formula & symmetry & case & functional & remark & result & experimental value \\
\hline
TiSnS$_3$Se & P3m1 & phosphorus-on-selenium substitution (P$_{\mathrm{Se}}$), sublattice concentration 1/4 & PBE+D3(BJ) & - & length of lattice vector a 3.562 Å; cell length c 11.40 Å; average nearest-neighbor distance at the 3-coordinate dopant site 2.456 Å; relative change in volume per atom -2.329 % & - \\
Na2HgSn & F-43m & neutral Sn vacancy, 32-atom cell & PBEsol & - & mean outward relaxation of the nearest neighbours around the defect -0.278 Å; largest displacement magnitude among host-lattice atoms 0.616 Å & - \\
HfZr$_2$N$_3$ & P2$_1$/m & neutral vacancy on the nitrogen sublattice (V$_{\mathrm{N}}$) (next to 2 Hf and 4 Zr), relative to the pure elements, supercell of 24 atoms & r²SCAN & doubtful: it includes the strain energy of another functional's geometry & defect formation energy 3.72 eV & - \\
cubic BaZrO3 & Pm-3m & Sc substituting for Zr, 1 in 8 & PBEsol & doubtful & net spin magnetisation per cell 0.004 Bohr magnetons; maximum atom-resolved spin moment 0.000 Bohr magnetons & - \\
ScIn3N4 & Pm-3m & neutral N vacancy (next to 4 In and 2 Sc), 32-atom cell & LDA & - & computed energy of the lowest unoccupied state relative to the highest occupied state 0.000 eV & - \\
Li$_2$Si & R$\bar{3}$m & (11$\bar{2}$0) facet, 4.3 Å thin film & LDA & - & computed band gap 0.00 eV & - \\
Ga$_3$As$_2$Sb & Imm2 & (010) facet, 18.5 Å thin film & revPBE & - & electron affinity χ 3.65 eV & - \\
PtSeTe & P3m1 & Rh substituting for Pt, 1 in 9 & r2SCAN+D3(BJ) & - & density of states within about 0.4 eV of the Fermi energy 0.253 states/eV per atom & - \\
Sc & Fm-3m & - & MACE-MPA-0 (machine-learned potential) & - & bulk elastic modulus 49 GPa & Sc (P63/mmc): bulk modulus 56.7 GPa (298 K) \\
Nb$_4$C$_5$ & I4/m & - & PBE & - & heat of formation -0.06 eV per atom & - \\
GaAlNP & Pmn21 & - & PET-OMat-S (machine-learned potential) & - & elastic-constant Debye temperature T$_D$ 530.6 K & - \\
TiWSe$_4$ & P$\bar{6}$m2 & - & GFN1-xTB (tight binding) & - & density of states within about 0.4 eV of the Fermi energy 0.519 states/eV per atom & - \\